Relaxed structures from a DFT study of ScCp3 adsorbed on Al/Sc-terminated Al3Sc(111) precovered with 6.9 H per nm²

They can include metastable forms and reference structures, such as a clean host or a free molecule. Learned potentials proposed many of the starting structures, and made any amorphous part.

A slab (Al84C15H29Sc29), relaxed in rev-vdW-DF2 with the first 56 atoms held:
157
Lattice="15.3199 0 0 -7.66 13.2674 0 0 0 30" pbc="T T F"
Sc 0 0 6
Al 7.66 0 6
Al 2.736 0.948 6
Al 10.396 0.948 6
Sc 5.471 1.895 6
Al 13.131 1.895 6
Al 0.547 2.843 6
Al 8.207 2.843 6
Al 3.283 3.791 6
Sc 10.943 3.791 6
Al -1.641 4.738 6
Al 6.019 4.738 6
Sc 1.094 5.686 6
Al 8.754 5.686 6
Al -3.83 6.634 6
Al 3.83 6.634 6
Al -1.094 7.581 6
Sc 6.566 7.581 6
Al 1.641 8.529 6
Al 9.301 8.529 6
Sc -3.283 9.477 6
Al 4.377 9.477 6
Al -0.547 10.424 6
Al 7.113 10.424 6
Al -5.471 11.372 6
Sc 2.189 11.372 6
Al -2.736 12.32 6
Al 4.924 12.32 6
Al 6.019 0.316 8.364
Al 13.678 0.316 8.364
Al 1.094 1.264 8.364
Sc 8.754 1.264 8.364
Al 3.83 2.211 8.364
Al 11.49 2.211 8.364
Sc -1.094 3.159 8.364
Al 6.566 3.159 8.364
Al 1.641 4.107 8.364
Al 9.301 4.107 8.364
Sc 4.377 5.054 8.364
Al 12.037 5.054 8.364
Al -0.547 6.002 8.364
Al 7.113 6.002 8.364
Al 2.189 6.95 8.364
Sc 9.848 6.95 8.364
Al -2.736 7.897 8.364
Al 4.924 7.897 8.364
Sc 0 8.845 8.364
Al 7.66 8.845 8.364
Al -4.924 9.793 8.364
Al 2.736 9.793 8.364
Al -2.189 10.74 8.364
Sc 5.471 10.74 8.364
Al 0.547 11.688 8.364
Al 8.207 11.688 8.364
Sc -4.377 12.636 8.364
Al 3.283 12.636 8.364
Al 4.383 0.645 10.734
Sc 12.06 0.651 10.708
Sc 2.197 2.518 10.725
Al 12.57 3.492 10.738
Al 0.024 4.449 10.736
Sc 7.669 4.393 10.729
Al 2.729 5.368 10.736
Sc -2.176 6.334 10.726
Al 5.495 6.321 10.74
Al 8.192 7.258 10.747
Al -4.364 8.229 10.745
Sc 3.302 8.191 10.702
Sc 8.737 10.098 10.72
Sc -1.119 12 10.693
Al -6.043 12.95 10.738
Al 7.119 1.549 10.771
Al -0.527 1.612 10.77
Al 9.863 2.498 10.775
Al 4.918 3.502 10.814
Al 10.384 5.358 10.781
Al 0.567 7.304 10.77
Al -1.639 9.182 10.766
Al 5.998 9.206 10.814
Al 1.124 10.141 10.769
Al -3.855 11.076 10.81
Al 3.779 11.075 10.776
Al 6.547 12.016 10.774
Al 1.641 12.91 10.831
Sc -0.002 0.054 13.13
Al 10.41 0.874 13.136
Sc 5.462 1.898 13.136
Al 13.188 1.96 13.122
Sc 10.954 3.773 13.145
Al -1.593 4.717 13.111
Sc 1.106 5.742 13.123
Al 11.455 6.619 13.111
Al -1.048 7.648 13.118
Sc 6.555 7.605 13.133
Al 9.305 8.447 13.145
Al 1.682 8.602 13.112
Sc -3.291 9.454 13.141
Al 4.338 9.518 13.113
Al -0.488 10.427 13.127
Al 2.768 0.844 13.174
Al 8.243 2.706 13.16
Al 0.576 2.919 13.18
Al 3.257 3.811 13.179
Al 6.039 4.762 13.181
Al 8.721 5.684 13.199
Al 3.876 6.541 13.162
Al 7.097 10.492 13.186
Al -5.523 11.371 13.17
Al -2.757 12.328 13.177
Al 4.898 12.301 13.15
Al -0.019 13.219 13.177
Sc 2.208 11.366 13.962
H 13.58 0.47 14.143
H 1.224 1.36 14.148
H 3.687 2.204 14.147
H 6.677 3.226 14.142
H 12.157 5.154 14.145
H -0.663 6.12 14.143
H 2.333 7.054 14.133
H 4.775 7.924 14.13
H 7.749 8.947 14.139
H 11.646 2.12 14.157
H 9.163 4.032 14.162
H -2.677 7.753 14.152
H -5.071 9.75 14.16
H -2.176 10.85 14.154
H 0.183 10.46 15.973
H -1.43 12.542 15.967
H 0.916 13.1 16.032
H 2.443 8.986 16.139
C 2.389 10.072 16.124
H 4.541 10.671 16.147
C 3.492 10.961 16.137
C 1.187 10.844 16.162
C 1.574 12.246 16.199
C 3.003 12.288 16.183
H 3.608 13.19 16.235
C -1.509 12.394 17.044
H -2.075 10.237 17.207
C -1.847 11.183 17.698
H 6.627 1.159 17.849
C 6.361 0.119 18.036
Sc 0.476 11.698 18.39
H 2.996 9.826 18.739
H 3.479 12.464 18.937
C -1.847 11.425 19.097
C 2.434 10.531 19.344
C -1.514 12.791 19.305
C 2.689 11.921 19.449
H -2.082 10.698 19.872
C 1.322 10.225 20.174
H 6.215 0.027 20.266
H 0.88 9.24 20.314
C 1.735 12.475 20.346
H 9.326 0.253 20.641
C 0.903 11.422 20.804
H 0.074 11.52 21.5

A slab (Al84C15H29Sc29), relaxed in rev-vdW-DF2 with the first 56 atoms held:
157
Lattice="15.3199 0 0 -7.66 13.2674 0 0 0 30" pbc="T T F"
Sc 0 0 6
Al 7.66 0 6
Al 2.736 0.948 6
Al 10.396 0.948 6
Sc 5.471 1.895 6
Al 13.131 1.895 6
Al 0.547 2.843 6
Al 8.207 2.843 6
Al 3.283 3.791 6
Sc 10.943 3.791 6
Al -1.641 4.738 6
Al 6.019 4.738 6
Sc 1.094 5.686 6
Al 8.754 5.686 6
Al -3.83 6.634 6
Al 3.83 6.634 6
Al -1.094 7.581 6
Sc 6.566 7.581 6
Al 1.641 8.529 6
Al 9.301 8.529 6
Sc -3.283 9.477 6
Al 4.377 9.477 6
Al -0.547 10.424 6
Al 7.113 10.424 6
Al -5.471 11.372 6
Sc 2.189 11.372 6
Al -2.736 12.32 6
Al 4.924 12.32 6
Al 6.019 0.316 8.364
Al 13.678 0.316 8.364
Al 1.094 1.264 8.364
Sc 8.754 1.264 8.364
Al 3.83 2.211 8.364
Al 11.49 2.211 8.364
Sc -1.094 3.159 8.364
Al 6.566 3.159 8.364
Al 1.641 4.107 8.364
Al 9.301 4.107 8.364
Sc 4.377 5.054 8.364
Al 12.037 5.054 8.364
Al -0.547 6.002 8.364
Al 7.113 6.002 8.364
Al 2.189 6.95 8.364
Sc 9.848 6.95 8.364
Al -2.736 7.897 8.364
Al 4.924 7.897 8.364
Sc 0 8.845 8.364
Al 7.66 8.845 8.364
Al -4.924 9.793 8.364
Al 2.736 9.793 8.364
Al -2.189 10.74 8.364
Sc 5.471 10.74 8.364
Al 0.547 11.688 8.364
Al 8.207 11.688 8.364
Sc -4.377 12.636 8.364
Al 3.283 12.636 8.364
Sc 12.049 0.621 10.723
Al 4.403 0.657 10.738
Sc 2.207 2.537 10.724
Al 12.596 3.469 10.742
Al 0.021 4.437 10.736
Sc 7.671 4.403 10.7
Sc -2.204 6.309 10.727
Sc 3.254 8.223 10.71
Al -1.683 9.16 10.732
Al 1.082 10.115 10.74
Sc 8.775 10.12 10.697
Sc -1.09 12.006 10.725
Al -6.028 12.963 10.737
Al -0.52 1.574 10.766
Al 7.129 1.591 10.775
Al 9.869 2.51 10.778
Al 4.913 3.516 10.771
Al 2.751 5.397 10.771
Al 10.401 5.378 10.778
Al 5.503 6.357 10.791
Al 8.168 7.246 10.85
Al 0.513 7.278 10.764
Al -4.412 8.204 10.786
Al 6.041 9.107 10.783
Al 3.835 11.036 10.776
Al -3.816 11.079 10.765
Al 6.558 11.974 10.812
Al 1.631 12.954 10.778
Sc 0.037 0.002 13.139
Al 2.797 0.903 13.136
Al 13.208 1.906 13.123
Sc 5.467 1.958 13.122
Sc 11.02 3.774 13.136
Al -1.58 4.68 13.135
Al 5.967 4.8 13.106
Sc 1.074 5.733 13.12
Al 1.564 8.533 13.118
Sc -3.311 9.516 13.126
Al 7.12 10.345 13.114
Al -0.567 10.356 13.137
Sc 2.146 11.331 13.133
Al -5.432 11.409 13.109
Al 7.649 0.052 13.208
Al 10.382 0.911 13.207
Al 8.261 2.843 13.186
Al 0.581 2.886 13.175
Al 3.25 3.869 13.181
Al 8.797 5.672 13.172
Al 3.881 6.67 13.167
Al 11.453 6.678 13.215
Al -1.162 7.609 13.169
Al 9.23 8.502 13.163
Al 4.429 9.443 13.155
Al 4.892 12.271 13.169
Al -2.705 12.386 13.172
H 13.583 0.356 14.138
H 3.703 2.269 14.137
H 6.587 3.346 14.126
H 7.185 5.705 14.106
H -0.682 6.026 14.145
H 2.65 9.622 14.149
H -2.113 10.848 14.148
H 8.337 11.592 14.147
H 1.278 1.302 14.163
H 11.664 2.102 14.155
H 12.254 5.063 14.156
H 2.156 7.136 14.153
Sc 6.55 7.601 14.176
H -5.032 9.952 14.161
H 0.376 11.599 14.158
H 6.166 11.543 15.846
H 5.011 9.387 16.061
H 7.749 9.559 16.106
C 5.706 8.579 16.297
C 7.154 8.669 16.317
C 6.562 6.443 16.437
H 4.357 6.789 16.378
H 8.713 7.06 16.432
C 5.367 7.191 16.364
C 7.662 7.335 16.397
H 6.629 5.36 16.509
C 6.194 11.688 16.926
H 8.385 11.861 17.338
H 4.027 11.668 17.477
C 7.362 11.851 17.713
C 5.069 11.75 17.787
Sc 6.328 9.733 18.451
H 4.991 6.96 19.106
H 7.68 6.965 19.101
C 5.54 11.954 19.109
C 6.96 12.014 19.064
C 5.627 7.678 19.616
C 7.044 7.68 19.614
H 7.621 12.173 19.913
H 4.922 12.057 19.998
C 5.188 8.778 20.402
C 7.484 8.781 20.398
H 4.153 9.049 20.604
H 8.519 9.056 20.593
C 6.337 9.448 20.897
H 6.337 10.33 21.531

A slab (Al84C15H29Sc29), relaxed in rev-vdW-DF2 with the first 56 atoms held:
157
Lattice="15.3199 0 0 -7.66 13.2674 0 0 0 30" pbc="T T F"
Sc 0 0 6
Al 7.66 0 6
Al 2.736 0.948 6
Al 10.396 0.948 6
Sc 5.471 1.895 6
Al 13.131 1.895 6
Al 0.547 2.843 6
Al 8.207 2.843 6
Al 3.283 3.791 6
Sc 10.943 3.791 6
Al -1.641 4.738 6
Al 6.019 4.738 6
Sc 1.094 5.686 6
Al 8.754 5.686 6
Al -3.83 6.634 6
Al 3.83 6.634 6
Al -1.094 7.581 6
Sc 6.566 7.581 6
Al 1.641 8.529 6
Al 9.301 8.529 6
Sc -3.283 9.477 6
Al 4.377 9.477 6
Al -0.547 10.424 6
Al 7.113 10.424 6
Al -5.471 11.372 6
Sc 2.189 11.372 6
Al -2.736 12.32 6
Al 4.924 12.32 6
Al 6.019 0.316 8.364
Al 13.678 0.316 8.364
Al 1.094 1.264 8.364
Sc 8.754 1.264 8.364
Al 3.83 2.211 8.364
Al 11.49 2.211 8.364
Sc -1.094 3.159 8.364
Al 6.566 3.159 8.364
Al 1.641 4.107 8.364
Al 9.301 4.107 8.364
Sc 4.377 5.054 8.364
Al 12.037 5.054 8.364
Al -0.547 6.002 8.364
Al 7.113 6.002 8.364
Al 2.189 6.95 8.364
Sc 9.848 6.95 8.364
Al -2.736 7.897 8.364
Al 4.924 7.897 8.364
Sc 0 8.845 8.364
Al 7.66 8.845 8.364
Al -4.924 9.793 8.364
Al 2.736 9.793 8.364
Al -2.189 10.74 8.364
Sc 5.471 10.74 8.364
Al 0.547 11.688 8.364
Al 8.207 11.688 8.364
Sc -4.377 12.636 8.364
Al 3.283 12.636 8.364
Al 4.38 0.649 10.736
Sc 12.051 0.647 10.712
Al -0.535 1.58 10.73
Sc 2.191 2.523 10.728
Al 4.93 3.47 10.738
Al 12.591 3.487 10.734
Sc 7.66 4.404 10.734
Al 0.028 4.46 10.73
Al 10.404 5.346 10.74
Sc -2.182 6.337 10.725
Al 5.491 6.328 10.741
Al -4.362 8.234 10.743
Sc 3.291 8.203 10.697
Sc 8.736 10.103 10.723
Sc -1.118 12.009 10.698
Al -6.045 12.951 10.736
Al 7.143 1.569 10.806
Al 9.856 2.5 10.775
Al 2.743 5.385 10.766
Al 8.225 7.243 10.78
Al 0.564 7.294 10.767
Al -1.645 9.186 10.765
Al 6.006 9.189 10.809
Al 1.116 10.142 10.774
Al -3.856 11.085 10.808
Al 3.79 11.054 10.829
Al 6.54 12.006 10.775
Al 1.641 12.913 10.832
Sc -0.009 0.055 13.129
Al 10.382 0.919 13.142
Sc 5.438 1.947 13.137
Al 13.183 1.946 13.114
Al 0.516 2.881 13.101
Al 3.29 3.839 13.097
Sc 11.001 3.781 13.127
Al -1.603 4.733 13.092
Sc 1.098 5.715 13.132
Al 11.441 6.629 13.125
Al -1.052 7.648 13.116
Sc 6.61 7.564 13.138
Al 9.323 8.471 13.118
Al 1.647 8.59 13.13
Sc -3.289 9.471 13.143
Al -0.51 10.443 13.125
Al 4.897 12.304 13.144
Al 7.624 0.011 13.169
Al 2.756 0.879 13.165
Al 8.26 2.8 13.223
Al 5.943 4.775 13.157
Al 8.799 5.623 13.178
Al 3.866 6.655 13.196
Al 4.389 9.458 13.171
Al 7.075 10.469 13.202
Al -5.524 11.386 13.169
Al -2.766 12.358 13.178
Sc 2.195 11.383 13.893
H 13.57 0.449 14.144
H 1.178 1.419 14.144
H 3.657 2.276 14.146
H 1.705 4.001 14.139
H 12.201 5.135 14.142
H -0.676 6.075 14.145
H 11.684 2.142 14.152
H 6.566 3.34 14.158
H 7.154 5.857 14.154
H 2.278 7.047 14.158
H -2.693 7.753 14.151
H 7.84 8.864 14.151
H -5.061 9.792 14.155
H -2.186 10.877 14.163
H 0.145 10.543 15.945
H -1.434 12.613 15.957
H 0.93 13.171 15.969
H 2.384 9.03 16.106
C 2.346 10.116 16.074
H 4.509 10.676 16.094
C 1.158 10.911 16.114
C 3.466 10.985 16.076
C 1.572 12.305 16.134
C 3.001 12.321 16.112
H 3.622 13.212 16.162
C -1.479 12.528 17.044
H -2.142 10.415 17.346
H 6.788 1.305 17.715
C -1.849 11.372 17.775
C 6.476 0.293 17.97
Sc 0.52 11.807 18.355
H 2.893 9.751 18.686
H 3.587 12.348 18.821
C -1.785 11.688 19.157
C 2.403 10.51 19.288
C -1.376 13.045 19.277
C 2.77 11.877 19.36
H -2.023 11.017 19.979
C 1.291 10.308 20.149
H 6.415 0.327 20.206
H 0.776 9.364 20.318
C 1.884 12.521 20.268
H 9.564 0.305 20.545
C 0.983 11.546 20.766
H 0.182 11.721 21.479

A slab (Al84C15H29Sc29), relaxed in rev-vdW-DF2 with the first 56 atoms held:
157
Lattice="15.3199 0 0 -7.66 13.2674 0 0 0 30" pbc="T T F"
Sc 0 0 6
Al 7.66 0 6
Al 2.736 0.948 6
Al 10.396 0.948 6
Sc 5.471 1.895 6
Al 13.131 1.895 6
Al 0.547 2.843 6
Al 8.207 2.843 6
Al 3.283 3.791 6
Sc 10.943 3.791 6
Al -1.641 4.738 6
Al 6.019 4.738 6
Sc 1.094 5.686 6
Al 8.754 5.686 6
Al -3.83 6.634 6
Al 3.83 6.634 6
Al -1.094 7.581 6
Sc 6.566 7.581 6
Al 1.641 8.529 6
Al 9.301 8.529 6
Sc -3.283 9.477 6
Al 4.377 9.477 6
Al -0.547 10.424 6
Al 7.113 10.424 6
Al -5.471 11.372 6
Sc 2.189 11.372 6
Al -2.736 12.32 6
Al 4.924 12.32 6
Al 6.019 0.316 8.364
Al 13.678 0.316 8.364
Al 1.094 1.264 8.364
Sc 8.754 1.264 8.364
Al 3.83 2.211 8.364
Al 11.49 2.211 8.364
Sc -1.094 3.159 8.364
Al 6.566 3.159 8.364
Al 1.641 4.107 8.364
Al 9.301 4.107 8.364
Sc 4.377 5.054 8.364
Al 12.037 5.054 8.364
Al -0.547 6.002 8.364
Al 7.113 6.002 8.364
Al 2.189 6.95 8.364
Sc 9.848 6.95 8.364
Al -2.736 7.897 8.364
Al 4.924 7.897 8.364
Sc 0 8.845 8.364
Al 7.66 8.845 8.364
Al -4.924 9.793 8.364
Al 2.736 9.793 8.364
Al -2.189 10.74 8.364
Sc 5.471 10.74 8.364
Al 0.547 11.688 8.364
Al 8.207 11.688 8.364
Sc -4.377 12.636 8.364
Al 3.283 12.636 8.364
Sc 12.049 0.622 10.722
Al 4.403 0.657 10.739
Sc 2.206 2.536 10.723
Al 12.597 3.468 10.743
Al 0.021 4.437 10.736
Sc 7.669 4.404 10.7
Sc -2.205 6.309 10.728
Sc 3.253 8.223 10.708
Al -1.684 9.161 10.732
Al 1.081 10.115 10.739
Sc 8.773 10.121 10.702
Sc -1.09 12.006 10.726
Al -6.03 12.962 10.737
Al -0.52 1.575 10.767
Al 7.129 1.592 10.777
Al 9.868 2.511 10.777
Al 4.912 3.517 10.774
Al 2.75 5.396 10.771
Al 10.401 5.376 10.774
Al 5.504 6.357 10.787
Al 0.512 7.278 10.765
Al -4.414 8.204 10.787
Al 6.041 9.107 10.787
Al 3.831 11.037 10.772
Al -3.817 11.08 10.767
Al 6.557 11.973 10.813
Al 1.631 12.956 10.776
Al 8.169 7.247 10.853
Al 2.795 0.903 13.137
Al 13.208 1.903 13.124
Sc 5.465 1.96 13.126
Sc 11.021 3.775 13.135
Al -1.579 4.678 13.135
Al 5.963 4.802 13.11
Sc 1.074 5.733 13.121
Al 1.566 8.533 13.116
Al 4.423 9.442 13.146
Sc -3.312 9.516 13.125
Al 7.114 10.343 13.133
Al -0.568 10.356 13.137
Sc 2.143 11.334 13.13
Al -5.433 11.408 13.114
Sc -7.625 13.266 13.139
Al 7.648 0.054 13.21
Al 10.38 0.911 13.206
Al 8.261 2.844 13.184
Al 0.581 2.884 13.175
Al 3.246 3.866 13.18
Al 8.798 5.67 13.166
Al 3.879 6.669 13.157
Al 11.451 6.68 13.215
Al -1.162 7.609 13.17
Al 9.226 8.502 13.176
Al 4.892 12.273 13.156
Al -2.708 12.387 13.171
H 13.584 0.348 14.141
H 3.7 2.267 14.139
H 6.583 3.352 14.129
H 7.203 5.711 14.102
H -0.683 6.026 14.145
H -2.115 10.849 14.147
H 1.273 1.3 14.165
H 11.662 2.099 14.151
H 12.257 5.062 14.155
H 2.16 7.137 14.154
Sc 6.542 7.597 14.186
H 2.652 9.627 14.152
H -5.027 9.955 14.164
H 0.374 11.597 14.16
H 8.333 11.594 14.156
H 5.111 11.282 15.862
H 4.58 8.885 16.063
H 7.165 9.805 16.13
C 5.47 8.298 16.302
C 6.836 8.785 16.335
H 4.667 6.202 16.363
C 6.883 6.483 16.442
C 5.526 6.87 16.359
C 7.693 7.641 16.41
H 7.246 5.46 16.515
H 8.779 7.667 16.454
C 5.062 11.411 16.944
H 2.975 10.755 17.414
H 7.094 12.197 17.441
C 3.937 11.132 17.761
C 6.104 11.889 17.776
Sc 5.7 9.552 18.465
H 5.057 6.54 19.108
H 7.669 7.179 19.097
C 4.282 11.442 19.101
C 5.625 11.909 19.111
C 5.507 7.385 19.621
C 6.884 7.72 19.617
H 3.631 11.349 19.967
H 6.181 12.24 19.985
C 4.824 8.348 20.413
C 7.054 8.888 20.408
H 3.755 8.367 20.616
H 7.997 9.396 20.605
C 5.784 9.266 20.91
H 5.578 10.12 21.549

A slab (Al84C15H29Sc29), relaxed in rev-vdW-DF2 with the first 56 atoms held:
157
Lattice="15.3199 0 0 -7.66 13.2674 0 0 0 30" pbc="T T F"
Sc 0 0 6
Al 7.66 0 6
Al 2.736 0.948 6
Al 10.396 0.948 6
Sc 5.471 1.895 6
Al 13.131 1.895 6
Al 0.547 2.843 6
Al 8.207 2.843 6
Al 3.283 3.791 6
Sc 10.943 3.791 6
Al -1.641 4.738 6
Al 6.019 4.738 6
Sc 1.094 5.686 6
Al 8.754 5.686 6
Al -3.83 6.634 6
Al 3.83 6.634 6
Al -1.094 7.581 6
Sc 6.566 7.581 6
Al 1.641 8.529 6
Al 9.301 8.529 6
Sc -3.283 9.477 6
Al 4.377 9.477 6
Al -0.547 10.424 6
Al 7.113 10.424 6
Al -5.471 11.372 6
Sc 2.189 11.372 6
Al -2.736 12.32 6
Al 4.924 12.32 6
Al 6.019 0.316 8.364
Al 13.678 0.316 8.364
Al 1.094 1.264 8.364
Sc 8.754 1.264 8.364
Al 3.83 2.211 8.364
Al 11.49 2.211 8.364
Sc -1.094 3.159 8.364
Al 6.566 3.159 8.364
Al 1.641 4.107 8.364
Al 9.301 4.107 8.364
Sc 4.377 5.054 8.364
Al 12.037 5.054 8.364
Al -0.547 6.002 8.364
Al 7.113 6.002 8.364
Al 2.189 6.95 8.364
Sc 9.848 6.95 8.364
Al -2.736 7.897 8.364
Al 4.924 7.897 8.364
Sc 0 8.845 8.364
Al 7.66 8.845 8.364
Al -4.924 9.793 8.364
Al 2.736 9.793 8.364
Al -2.189 10.74 8.364
Sc 5.471 10.74 8.364
Al 0.547 11.688 8.364
Al 8.207 11.688 8.364
Sc -4.377 12.636 8.364
Al 3.283 12.636 8.364
Al 4.388 0.637 10.736
Sc 12.029 0.636 10.724
Al 7.079 1.582 10.731
Sc 2.186 2.514 10.72
Al 9.842 2.531 10.736
Sc 7.661 4.423 10.725
Al 2.714 5.37 10.731
Sc -2.182 6.313 10.719
Al 5.489 6.336 10.741
Sc 3.293 8.207 10.723
Al -1.635 9.155 10.733
Al 1.117 10.125 10.732
Sc 8.75 10.103 10.72
Sc -1.096 11.994 10.725
Al 6.577 12.024 10.74
Al -0.537 1.588 10.773
Al 4.908 3.514 10.806
Al 12.584 3.462 10.774
Al -0.015 4.421 10.774
Al 10.383 5.372 10.778
Al 0.566 7.28 10.762
Al 8.22 7.279 10.78
Al -4.366 8.195 10.772
Al 6.001 9.185 10.774
Al -3.813 11.048 10.77
Al 3.832 11.076 10.767
Al -5.995 12.926 10.77
Al 1.615 12.968 10.764
Al 2.78 0.862 13.139
Al 10.32 0.954 13.124
Sc 5.448 1.911 13.125
Al 8.189 2.772 13.142
Sc 10.899 3.75 13.134
Sc 1.1 5.716 13.131
Al -1.026 7.606 13.107
Sc 6.546 7.632 13.137
Sc -3.21 9.448 13.131
Al -0.481 10.358 13.136
Sc 2.168 11.418 13.12
Sc -7.615 13.256 13.13
Al 7.601 0.025 13.177
Al 13.167 1.885 13.191
Al 0.53 2.882 13.185
Al 3.247 3.801 13.157
Al -1.67 4.694 13.194
Al 6.034 4.783 13.177
Al 8.735 5.731 13.213
Al 3.874 6.537 13.168
Al 11.468 6.591 13.199
Al 9.357 8.509 13.206
Al 1.673 8.581 13.169
Al 4.328 9.536 13.182
Al 7.032 10.466 13.151
Al -5.41 11.306 13.174
Al -2.745 12.331 13.211
Al 4.946 12.329 13.201
H 11.434 2.046 14.145
H 3.69 2.241 14.134
H 6.629 3.261 14.14
H -0.641 6.112 14.129
H 2.314 7.046 14.136
H -2.57 7.783 14.125
H 4.766 7.92 14.137
H 7.664 9.039 14.14
H -1.98 10.749 14.148
H 8.258 11.547 14.133
H 0.41 11.709 14.141
H 3.279 12.808 14.146
H 1.29 1.269 14.154
H 9.129 4.014 14.158
H 2.062 5.289 15.784
H -1.074 2.441 15.937
H -2.116 6.478 16.075
H 1.747 2.744 16.603
H 0.323 7.493 16.637
C 2.023 4.953 16.82
H 12.247 3.972 16.896
C -1.278 2.639 16.989
C -1.694 6.617 17.069
C 1.871 3.607 17.253
C -0.407 7.148 17.367
C 12.988 3.449 17.496
H 2.36 6.842 17.949
H 0.29 1.442 18.025
C 2.221 5.765 17.956
C -0.576 2.096 18.086
Sc -0.244 4.735 18.076
C -2.35 6.347 18.288
H -3.345 5.924 18.391
C 1.936 3.601 18.665
C -0.265 7.168 18.773
C 13.075 3.436 18.907
C 2.123 4.943 19.101
C -1.138 2.619 19.27
H 1.873 2.731 19.311
C -1.457 6.639 19.342
H 0.591 7.532 19.332
H 12.411 3.942 19.601
H 2.223 5.268 20.135
H -0.813 2.402 20.286
H -1.661 6.53 20.405

A slab (Al84C15H29Sc29), relaxed in rev-vdW-DF2 with the first 56 atoms held:
157
Lattice="15.3199 0 0 -7.66 13.2674 0 0 0 30" pbc="T T F"
Sc 0 0 6
Al 7.66 0 6
Al 2.736 0.948 6
Al 10.396 0.948 6
Sc 5.471 1.895 6
Al 13.131 1.895 6
Al 0.547 2.843 6
Al 8.207 2.843 6
Al 3.283 3.791 6
Sc 10.943 3.791 6
Al -1.641 4.738 6
Al 6.018 4.738 6
Sc 1.094 5.686 6
Al 8.754 5.686 6
Al -3.83 6.634 6
Al 3.83 6.634 6
Al -1.094 7.581 6
Sc 6.566 7.581 6
Al 1.641 8.529 6
Al 9.301 8.529 6
Sc -3.283 9.477 6
Al 4.377 9.477 6
Al -0.547 10.424 6
Al 7.113 10.424 6
Al -5.471 11.372 6
Sc 2.189 11.372 6
Al -2.736 12.32 6
Al 4.924 12.32 6
Al 6.018 0.316 8.364
Al 13.678 0.316 8.364
Al 1.094 1.264 8.364
Sc 8.754 1.264 8.364
Al 3.83 2.211 8.364
Al 11.49 2.211 8.364
Sc -1.094 3.159 8.364
Al 6.566 3.159 8.364
Al 1.641 4.107 8.364
Al 9.301 4.107 8.364
Sc 4.377 5.054 8.364
Al 12.037 5.054 8.364
Al -0.547 6.002 8.364
Al 7.113 6.002 8.364
Al 2.189 6.95 8.364
Sc 9.848 6.95 8.364
Al -2.736 7.897 8.364
Al 4.924 7.897 8.364
Sc 0 8.845 8.364
Al 7.66 8.845 8.364
Al -4.924 9.793 8.364
Al 2.736 9.793 8.364
Al -2.189 10.74 8.364
Sc 5.471 10.74 8.364
Al 0.547 11.688 8.364
Al 8.207 11.688 8.364
Sc -4.377 12.636 8.364
Al 3.283 12.636 8.364
Al 4.389 0.636 10.736
Sc 12.029 0.636 10.725
Al 7.08 1.582 10.73
Sc 2.188 2.513 10.718
Al 9.842 2.53 10.736
Sc 7.661 4.423 10.725
Al 2.715 5.37 10.73
Sc -2.182 6.313 10.721
Al 5.49 6.336 10.742
Sc 3.294 8.207 10.723
Al -1.635 9.155 10.734
Al 1.118 10.125 10.732
Sc 8.75 10.103 10.721
Sc -1.096 11.993 10.726
Al 6.577 12.023 10.741
Al -0.537 1.588 10.773
Al 4.909 3.514 10.805
Al 12.585 3.462 10.773
Al -0.014 4.421 10.772
Al 10.383 5.372 10.778
Al 0.566 7.281 10.764
Al 8.22 7.279 10.781
Al -4.365 8.195 10.773
Al 6.001 9.185 10.775
Al -3.813 11.047 10.771
Al 3.832 11.076 10.767
Al -5.995 12.926 10.771
Al 1.615 12.968 10.764
Al 2.781 0.861 13.136
Al 10.32 0.953 13.123
Sc 5.448 1.91 13.124
Al 8.189 2.772 13.14
Sc 10.899 3.749 13.133
Sc 1.102 5.715 13.129
Al -1.028 7.603 13.115
Sc 6.547 7.632 13.138
Sc -3.209 9.446 13.134
Al -0.48 10.357 13.136
Sc 2.168 11.418 13.121
Sc -7.614 13.254 13.132
Al 7.602 0.025 13.177
Al 13.169 1.887 13.195
Al 0.533 2.883 13.18
Al 3.248 3.8 13.155
Al -1.667 4.69 13.189
Al 6.034 4.783 13.177
Al 8.736 5.729 13.213
Al 3.874 6.537 13.169
Al 11.469 6.59 13.202
Al 9.358 8.508 13.207
Al 1.674 8.58 13.171
Al 4.329 9.536 13.183
Al 7.032 10.465 13.152
Al -5.41 11.305 13.174
Al -2.745 12.33 13.211
Al 4.947 12.329 13.202
H 1.296 1.266 14.149
H 11.432 2.046 14.148
H 3.69 2.24 14.133
H 6.629 3.261 14.14
H -0.637 6.112 14.131
H 2.314 7.042 14.137
H -2.57 7.78 14.139
H 4.766 7.92 14.136
H 7.664 9.038 14.14
H -1.98 10.749 14.149
H 8.259 11.546 14.133
H 0.41 11.709 14.141
H 3.28 12.807 14.146
H 9.13 4.011 14.159
H 2.063 5.281 15.795
H -0.588 1.953 15.928
H -2.218 5.831 16.056
H 2.153 2.712 16.59
H 0.025 7.196 16.684
C 2.079 4.935 16.829
H 12.521 3.15 16.882
C -0.818 2.117 16.98
C -1.837 6.01 17.061
C 2.139 3.578 17.248
C -0.653 6.727 17.394
C 13.334 2.753 17.485
H 0.917 1.181 18.018
C 2.147 5.757 17.973
H 2.116 6.843 17.977
C -0.04 1.691 18.078
Sc -0.127 4.354 18.07
H 11.938 5.043 18.339
C -2.462 5.615 18.262
C 2.203 3.57 18.66
C -0.537 6.737 18.803
C 13.421 2.755 18.896
C 2.177 4.919 19.109
C -0.679 2.122 19.261
H 2.277 2.694 19.298
C -1.642 6.02 19.338
H 0.244 7.216 19.384
H 12.684 3.151 19.588
H 2.223 5.246 20.146
H -0.326 1.959 20.278
H -1.844 5.857 20.396
